Task: estimate the PET-OMat-S (machine-learned potential) result for Ca2Ni6CuAg3 (space group Imm2).
Answer: shear modulus (Hill average) 50.45 GPa, Young's modulus (Hill average) 130.4 GPa, highest zone-centre vibration of the computed cell 268.2 cm⁻¹, energy of mixing from CaNi3Cu2 and CaNi3Ag2 in the P6/mmm structure 9.719 meV/atom, Poisson's ratio (Hill average) 0.293 and longitudinal speed of sound in a polycrystal 4.900 km/s

Q: What does PET-OMat-S (machine-learned potential) give for tetragonal TiTaCo$_2$Al$_4$ (space group P4mm)?
A: The shear modulus (Hill average) is 73.54 GPa, the Young's modulus (Hill average) is 184.7 GPa, the elastic constant C11 is 207.3 GPa, the elastic constant C12 is 104.2 GPa, the elastic constant C13 is 78.74 GPa and the elastic constant C33 is 198.5 GPa.

Task: estimate the HSE06 result for tetragonal Cs$_2$MgI$_4$ (space group I4/mmm).
Answer: shear modulus (Hill average) 5.38 GPa, Young's modulus (Hill average) 14.00 GPa, elastic constant C11 22.09 GPa, elastic constant C12 5.44 GPa, elastic constant C13 7.10 GPa and elastic constant C33 22.12 GPa

Task: estimate the SevenNet-l3i5 (machine-learned potential) result for monoclinic Hg$_2$Zn$_2$STe$_3$ (space group Cm).
Answer: shear modulus (Hill average) 13.36 GPa, Young's modulus (Hill average) 35.92 GPa, Poisson's ratio (Hill average) 0.345, longitudinal speed of sound in a polycrystal 2.962 km/s, transverse speed of sound in a polycrystal 1.442 km/s and elastic Debye temperature 154.2 K

Task: estimate the PBEsol result for orthorhombic MgZnAg$_4$Si$_2$S$_8$ (space group Amm2).
Answer: shear modulus (Hill average) 19.67 GPa, Young's modulus (Hill average) 53.96 GPa, highest zone-centre vibration of the computed cell 503.4 cm⁻¹, median energy of the optical transitions 5.632 eV, energy of mixing from MgAg2SiS4 and ZnAg2SiS4 in the I-42m structure 3.500 meV/atom and Poisson's ratio (Hill average) 0.372

Q: What does MACE-MPA-0+D3(BJ) (machine-learned potential) give for hexagonal Ca$_3$Ag$_3$As$_2$P (space group P$\bar{6}$2m)?
A: The shear modulus (Hill average) is 42.36 GPa, the Young's modulus (Hill average) is 107.0 GPa, the elastic constant C11 is 128.2 GPa, the elastic constant C12 is 44.62 GPa, the elastic constant C13 is 50.43 GPa and the elastic constant C33 is 129.4 GPa.

Task: estimate the HSE06 result for cubic Ti$_4$Co$_3$IrAs$_4$ (space group P$\bar{4}$3m).
Answer: shear modulus (Hill average) 94.52 GPa, Young's modulus (Hill average) 243.2 GPa, energy of mixing from TiIrAs and TiCoAs in the F-43m structure 25.09 meV/atom, Poisson's ratio (Hill average) 0.287, longitudinal speed of sound in a polycrystal 6.273 km/s and transverse speed of sound in a polycrystal 3.431 km/s

Task: estimate the SevenNet-l3i5 (machine-learned potential) result for orthorhombic MgScAg$_{10}$ (space group Imm2).
Answer: shear modulus (Hill average) 19.41 GPa, Young's modulus (Hill average) 54.07 GPa, highest zone-centre vibration of the computed cell 205.6 cm⁻¹, energy of mixing from ScAg5 and MgAg5 in the P-62m structure 9.257 meV/atom, Poisson's ratio (Hill average) 0.393 and longitudinal speed of sound in a polycrystal 3.567 km/s

Q: What does SevenNet-0 (machine-learned potential) give for orthorhombic Ta$_2$NiPd$_3$Au$_2$ (space group C222)?
A: The shear modulus (Hill average) is 46.73 GPa, the Young's modulus (Hill average) is 130.5 GPa, the highest zone-centre vibration of the computed cell is 188.3 cm⁻¹, the energy of mixing from TaPd2Au and TaNi2Au in the I4/mmm structure is 13.98 meV/atom, the Poisson's ratio (Hill average) is 0.396 and the longitudinal speed of sound in a polycrystal is 4.274 km/s.

Task: estimate the PET-OMAD-S (machine-learned potential) result for monoclinic La$_3$Al$_2$Ge$_4$ (space group C2/m).
Answer: shear modulus (Hill average) 24.90 GPa, Young's modulus (Hill average) 66.77 GPa, highest zone-centre vibration of the computed cell 298.2 cm⁻¹, Poisson's ratio (Hill average) 0.341, longitudinal speed of sound in a polycrystal 4.069 km/s and transverse speed of sound in a polycrystal 1.999 km/s

Task: estimate the r2SCAN result for antiperovskite Ba$_3$SnO.
Answer: shear modulus (Hill average) 27.42 GPa, Young's modulus (Hill average) 67.16 GPa, elastic constant C11 75.27 GPa, elastic constant C12 23.39 GPa, elastic constant C44 28.45 GPa and Poisson's ratio (Hill average) 0.225

Q: What does PET-OMAD-S (machine-learned potential) give for La3W2N6 (space group I4/mmm) (remark: doubtful: the cell is unstable against strain in DFT)?
A: The shear modulus (Hill average) is 61.71 GPa, the Young's modulus (Hill average) is 165.0 GPa, the elastic constant C11 is 325.0 GPa, the elastic constant C12 is 147.7 GPa, the elastic constant C13 is 87.42 GPa and the elastic constant C33 is 251.2 GPa.

Q: What does SevenNet-l3i5 (machine-learned potential) give for orthorhombic Ta$_3$NbSi$_3$ (space group Cmcm)?
A: The shear modulus (Hill average) is 41.09 GPa, the Young's modulus (Hill average) is 114.7 GPa, the highest zone-centre vibration of the computed cell is 383.1 cm⁻¹, the energy of mixing from Nb4Si3 and Ta4Si3 in the I4/mmm structure is -7.145 meV/atom, the Poisson's ratio (Hill average) is 0.396 and the longitudinal speed of sound in a polycrystal is 4.733 km/s.

Q: What does MACE-MPA-0 (machine-learned potential) give for tetragonal CaPbS$_2$ (space group P4/mmm)?
A: The shear modulus (Hill average) is 27.77 GPa, the Young's modulus (Hill average) is 71.23 GPa, the elastic constant C11 is 90.65 GPa, the elastic constant C12 is 46.65 GPa, the elastic constant C13 is 27.80 GPa and the elastic constant C33 is 105.6 GPa.

Q: What does SevenNet-l3i5 (machine-learned potential) give for tetragonal CaRu$_2$GeAs (space group I4mm)?
A: The shear modulus (Hill average) is 36.00 GPa, the Young's modulus (Hill average) is 96.70 GPa, the elastic constant C11 is 169.7 GPa, the elastic constant C12 is 82.22 GPa, the elastic constant C13 is 74.93 GPa and the elastic constant C33 is 130.6 GPa.

Q: What does MACE-MPA-0 (machine-learned potential) give for monoclinic Hg$_8$Se$_3$STe$_4$ (space group C2)?
A: The shear modulus (Hill average) is 13.61 GPa, the Young's modulus (Hill average) is 36.41 GPa, the highest zone-centre vibration of the computed cell is 205.7 cm⁻¹, the energy of mixing from Hg2SeTe and Hg2STe in the I-42d structure is -0.221 meV/atom, the Poisson's ratio (Hill average) is 0.338 and the longitudinal speed of sound in a polycrystal is 2.743 km/s.

Task: estimate the PET-OMAD-S (machine-learned potential) result for monoclinic PtCu$_2$Ag$_3$ (space group Cm).
Answer: shear modulus (Hill average) 42.72 GPa, Young's modulus (Hill average) 116.8 GPa, highest zone-centre vibration of the computed cell 220.3 cm⁻¹, energy of mixing from PtCu5 and PtAg5 in the C2/m structure 61.38 meV/atom, Poisson's ratio (Hill average) 0.367 and longitudinal speed of sound in a polycrystal 4.070 km/s

Task: estimate the GFN1-xTB (tight binding) result for monoclinic In$_3$P$_2$As (space group Pm).
Answer: shear modulus (Hill average) 18.97 GPa, Young's modulus (Hill average) 51.69 GPa, Poisson's ratio (Hill average) 0.362 and Vickers hardness (empirical estimate) 2.864 GPa

Task: estimate the rVV10 result for monoclinic InBiS$_2$ (space group Cm).
Answer: shear modulus (Hill average) 14.13 GPa, Young's modulus (Hill average) 37.36 GPa and Poisson's ratio (Hill average) 0.322

Task: estimate the PET-OMat-S (machine-learned potential) result for tetragonal Ti$_2$Ru$_4$Ni$_2$Al$_3$Si (space group I4mm).
Answer: shear modulus (Hill average) 91.68 GPa, Young's modulus (Hill average) 237.0 GPa, highest zone-centre vibration of the computed cell 393.9 cm⁻¹, energy of mixing from TiRu2NiAl2 and TiRu2NiSi2 in the P4mm structure -24.52 meV/atom, Poisson's ratio (Hill average) 0.293 and longitudinal speed of sound in a polycrystal 6.454 km/s

Task: estimate the SevenNet-0 (machine-learned potential) result for tetragonal Nb$_5$IrRh$_4$ (space group P4/mmm).
Answer: shear modulus (Hill average) 43.31 GPa, Young's modulus (Hill average) 122.2 GPa, elastic constant C11 257.5 GPa, elastic constant C12 191.9 GPa, elastic constant C13 214.4 GPa and elastic constant C33 329.6 GPa

Task: estimate the r2SCAN result for tetragonal SrCaSe$_4$ (space group P4/nbm).
Answer: shear modulus (Hill average) 28.81 GPa, Young's modulus (Hill average) 71.97 GPa, elastic constant C11 80.49 GPa, elastic constant C12 53.82 GPa, elastic constant C13 20.56 GPa and elastic constant C33 83.38 GPa

Q: What does MEAM (force field) give for Ti5Co (space group P63/mmc) (remark: doubtful: it relaxed to a cell whose proportions differ from the given one's by over 8%)?
A: The shear modulus (Hill average) is 57.97 GPa, the Young's modulus (Hill average) is 150.2 GPa, the elastic constant C11 is 199.9 GPa, the elastic constant C12 is 85.09 GPa, the elastic constant C13 is 79.24 GPa and the elastic constant C33 is 213.6 GPa.

Q: What does PET-OMat-S (machine-learned potential) give for Hf2NbCN2 (space group I4mm)?
A: The shear modulus (Hill average) is 148.5 GPa, the Young's modulus (Hill average) is 373.4 GPa, the elastic constant C11 is 453.1 GPa, the elastic constant C12 is 203.9 GPa, the elastic constant C13 is 126.6 GPa and the elastic constant C33 is 492.3 GPa.

Q: What does PBEsol give for trigonal InGaAlAs$_3$ (space group P3m1)?
A: The shear modulus (Hill average) is 34.43 GPa, the Young's modulus (Hill average) is 87.91 GPa, the elastic constant C11 is 117.5 GPa, the elastic constant C12 is 42.65 GPa, the elastic constant C13 is 35.66 GPa and the elastic constant C33 is 127.4 GPa.

Task: estimate the PET-MAD-S 1.6 (machine-learned potential) result for tetragonal FrLiZnSe$_2$ (space group I$\bar{4}$m2).
Answer: shear modulus (Hill average) 19.84 GPa, Young's modulus (Hill average) 47.41 GPa, Poisson's ratio (Hill average) 0.195, longitudinal speed of sound in a polycrystal 3.087 km/s, transverse speed of sound in a polycrystal 1.901 km/s and elastic Debye temperature 207.1 K

Measurements on LiTaO3 (R3c) find a shear modulus of 92.02 GPa (trigonal, 298 K, Hill average of single-crystal elastic constants), a Young's modulus of 200 GPa (approximate value), a C11 of 237.8 GPa (trigonal, single crystal, 293 K, ultrasonic), a C12 of 47 GPa (single crystal, 298 K, constant field), a C13 of 80 GPa (single crystal, 298 K, constant field) and a C33 of 277 GPa (trigonal, single crystal).
Q: What does SevenNet-l3i5+D3(BJ) (machine-learned potential) give for LiNbO3-type lithium tantalate?
A: The shear modulus (Hill average) is 72.63 GPa, the Young's modulus (Hill average) is 183.2 GPa, the elastic constant C11 is 217.3 GPa, the elastic constant C12 is 66.53 GPa, the elastic constant C13 is 86.02 GPa and the elastic constant C33 is 246.3 GPa.

Q: What does EAM (force field) give for orthorhombic Ta$_5$Mo (space group Cmmm)?
A: The shear modulus (Hill average) is 73.86 GPa, the Young's modulus (Hill average) is 197.5 GPa, the Poisson's ratio (Hill average) is 0.337, the longitudinal speed of sound in a polycrystal is 4.366 km/s, the transverse speed of sound in a polycrystal is 2.164 km/s and the elastic Debye temperature is 278.2 K.

Task: estimate the PET-OMat-S (machine-learned potential) result for orthorhombic Mg$_4$Hf$_4$SbAs$_3$ (space group Amm2).
Answer: shear modulus (Hill average) 30.52 GPa, Young's modulus (Hill average) 79.85 GPa, highest zone-centre vibration of the computed cell 299.8 cm⁻¹, energy of mixing from MgHfSb and MgHfAs in the I4/mmm structure 15.73 meV/atom, Poisson's ratio (Hill average) 0.308 and longitudinal speed of sound in a polycrystal 3.807 km/s

Q: What does PET-OMAD-S (machine-learned potential) give for monoclinic Pb$_3$Sn$_2$Se$_2$Te$_3$ (space group C2/m)?
A: The shear modulus (Hill average) is 21.06 GPa, the Young's modulus (Hill average) is 54.55 GPa, the Poisson's ratio (Hill average) is 0.295, the longitudinal speed of sound in a polycrystal is 3.078 km/s, the transverse speed of sound in a polycrystal is 1.660 km/s and the elastic Debye temperature is 176.8 K.

Task: estimate the PET-MAD-S 1.6 (machine-learned potential) result for Y3Sn2Ge2 (space group Cmcm).
Answer: shear modulus (Hill average) 39.21 GPa, Young's modulus (Hill average) 97.63 GPa, highest zone-centre vibration of the computed cell 199.7 cm⁻¹, energy of mixing from Y3Ge4 and Y3Sn4 in the Cmcm structure 5.329 meV/atom, Poisson's ratio (Hill average) 0.245 and longitudinal speed of sound in a polycrystal 4.317 km/s

Task: estimate the PET-MAD-S 1.6 (machine-learned potential) result for orthorhombic Sr$_2$Pd$_2$SiGe$_5$ (space group Amm2).
Answer: shear modulus (Hill average) 31.57 GPa, Young's modulus (Hill average) 83.08 GPa, highest zone-centre vibration of the computed cell 311.0 cm⁻¹, energy of mixing from SrPdSi3 and SrPdGe3 in the I4mm structure 0.731 meV/atom, Poisson's ratio (Hill average) 0.316 and longitudinal speed of sound in a polycrystal 4.288 km/s